Calculated properties

amorphous In-Ga oxide (In:Ga = 2:1), O atom (bonded to 1 In and 2 Ga; 2.62 Å from the defect) at an O vacancy holding two H (charge 0; as two H on metals; the missing O was bonded to 1 In and 2 Ga; nearest metals Ga at 2.0 Å, Ga at 2.1 Å, In at 2.4 Å, In at 2.9 Å and Ga at 3.6 Å) | r²SCAN (remark: such values missed their lab check; a learned potential made the glass) | ¹⁷O QCC (C_Q) 5.98 MHz | asymmetry parameter of the nuclear quadrupole interaction 0.12
rhodium silicide (Pnma), Ni diffusion via vacancies, on Si's site, paired with a vacancy of Si, axes b < a < c, rich limits set by the pure elements or spontaneous vacancies, ignoring other compounds | optB86b-vdW on r2SCAN geometries (remark: the same calculation in r2SCAN missed its lab check; diffusion in real samples may be far faster) | Rh-rich activation energy for diffusion via equilibrium vacancies 1.72 eV | Si-rich activation energy for diffusion via equilibrium vacancies 3.29 eV
the gas-phase protolysis BCl3 + CH3CH2OH → BCl2OCH2CH3 + HCl | PW6B95-D3(BJ)//ωB97X-D3(BJ) (remark: the same calculation in ωB97M-V missed its lab check on activation energies) | ΔH‡(298 K) relative to separated reactants on the singlet surface 20.4 kJ mol⁻¹
ferroelectric orthorhombic hafnia, W at the Hf position, net spin 1 μB at charge -3 and 0 μB at charge -4 | HISS (remark: such values missed their lab check) | full width at half maximum of the emission band at 0 K for hole capture at charge -4 0.41 eV
polar orthorhombic (Pca21) Hf0.5Zr0.5O2 with Al on 3.12% of the cation sites, Sc on 3.12% of the cation sites and compensating vacancies on 1.56% of the O sites, stress-free, one quasi-random Hf15Zr15AlScO63 cell, uniform polarization reversal with oxygen crossing the cation planes, through Pbcm | GGA-PBEsol (remark: the same calculation in r2SCAN+rVV10 missed its lab check; real films switch at far lower fields) | theoretical intrinsic coercivity from the steepest slope of the polarization-reversal path, forward 14.4 MV/cm | intrinsic coercive field from max. dE/dP along the path, backward switching 14.1 MV/cm
amorphous indium-zinc oxide (1:5 In:Zn), In atom (with a share of the trapped electrons; neighbours O at 2.13, 2.29 and 2.35 Å; nearest metal Zn at 2.95 Å; 1.5 Å from the defect) at an O vacancy (charge 0; the missing O was bonded to 2 In and 2 Zn; nearest metals In at 1.5 Å, Zn at 2.0 Å, In at 2.5 Å, Zn at 2.5 Å and Zn at 3.3 Å) | r²SCAN (remark: a learned potential made the glass; includes a lasting rearrangement of the glass) | ns(defect) − ns(no defect) within the same atom's sphere 0.24
WF6 on chlorine-treated α-Al2O3(0001) with 5.1/nm² terminal Cl and 5.1/nm² bridging OH, coverage 0.73 per nm², intact | r2SCAN+rVV10 (remark: at best metastable, as a reacted form is lower in r2SCAN+rVV10) | net Bader charge of the adsorbate -0.04 e | adsorption-induced vacuum level shift -0.28 eV
IGZO (P2/m), Li-F pair (Li_Zn–F_i), Ga and Zn ordered in rows, charge -1, spin 1/2, about C1 symmetry, nucleus: Ga with 4 O at 1.82 to 1.87 Å, 1.82 Å from the atom with the most spin | HSE (remark: the isotropic part lacks core polarization) | ⁶⁹Ga A-tensor eigenvalue of least magnitude -85.2 MHz | intermediate-magnitude principal value of the ⁶⁹Ga hyperfine tensor -89.3 MHz | principal value of A(⁶⁹Ga) with the greatest magnitude -90.8 MHz
hafnium (P63/mmc), interstitial Cl (Cl_i) diffusion, in the fastest direction, within the (001) plane, under 1 bar of Cl2, as if the solution stayed dilute and no compound formed | PBEsol + harmonic transition-state theory on rescaled r2SCAN geometries and vibrations (remark: not checked against measurements; beyond the dilute limit, so only a formal value) | log₁₀ of the permeability Φ (atoms m⁻¹ s⁻¹) at 100 °C 2.3 | log₁₀ of the permeability Φ (atoms m⁻¹ s⁻¹) at 400 °C 9.2 | log₁₀ of the permeability Φ (atoms m⁻¹ s⁻¹) at 800 °C 12.5
reaction of adsorbed RhCl(CO)2 with adsorbed B to give adsorbed Rh(CO)2 and adsorbed BCl on Rh(211) pre-covered with 10.3 B atoms per nm², 1.07 nm² cell | harmonic transition-state theory on rev-vdW-DF2 (remark: this method missed its lab check on clean surfaces' barriers; it may split as it lands; the surface itself rearranges; may be too fast, as any rise to the separated fragments isn't counted) | lg(kf/s⁻¹) at 200 °C, site-normalised, unit coverages 2.9 | lg(kf/s⁻¹) at 300 °C, site-normalised, unit coverages 4.7 | lg(kf/s⁻¹) at 400 °C, site-normalised, unit coverages 6.0
α-quartz germania (P3121), Si-Si pair (Si_Ge–Si_Ge), charge 0, C1 symmetry, local vibrational mode: the 5th highest of 16 | r²SCAN (remark: its lab check passed, but had no case like this; may lie within the host's longitudinal optical band) | mode frequency (harmonic) 1019 cm-1 | harmonic frequency with ³⁰Si replacing ²⁸Si at both Si sites of the defect 1013 cm-1
gallium arsenide, As-C pair (As_Ga–C_As), in its lowest form at each charge | DD-r2SCAN | lowest principal value of the force dipole tensor at defect charge q = 0 (positive when it dilates the crystal) -9.5 eV | intermediate principal elastic dipole component, charge 0 (sign convention: positive = expansive) -9.5 eV | highest principal component of the elastic dipole tensor, P_max (charge state 0, positive for expansion of the host) -9.2 eV
beta-silicon nitride (P63/m), As at the N position, 6h N site, charge -2, As relaxed off the site, no free-carrier scattering, 1e20 defects/cm³ | r2SCAN + T-matrix and Boltzmann transport (remark: this method missed its lab check on dopants that give free carriers; the defect's scattering is probably a little low; may not be converged in the phonon mesh; this method makes the pure crystal's conductivity far too high) | phonon thermal conductivity normal to the c-axis at 300 K 52.9 W/mK | phonon thermal conductivity parallel to the c-axis at T = 300 K 81.5 W/mK
C on O's site with added H near the interface of amorphous SiO2 on amorphous InGaZnO4, 6.4 Å into the amorphous InGaZnO4 from interface 2 | HSE (remark: one site in one model; its depth differs with its charge; this method missed its lab check) | 17O isotropic hyperfine interaction at the main spin-bearing atom, charge state +6 -35.8 MHz
Mo(NH3)Br* → Mo(HBr)(NH2)* on the Mo/N-terminated β-Mo2N(001) surface | optB88-vdW//rev-vdW-DF2 (remark: the same calculation in rev-vdW-DF2 missed its lab check; the path's real top is probably higher; only an estimate, as no saddle converged) | forward activation barrier from the adsorbed reactant 2.60 eV
Al2=O• dangling bond near the a-Al2O3/1L WSe2 interface, 1.5 Å into the amorphous Al2O3 from interface 1 | r2SCAN+rVV10 (remark: one site in one model; one charge is only metastable; includes a wider rearrangement of the stack; the same calculation in HSE06 missed its lab check) | energy separation from the monolayer WSe2 VBM up to the (0/-1) transition level -0.49 eV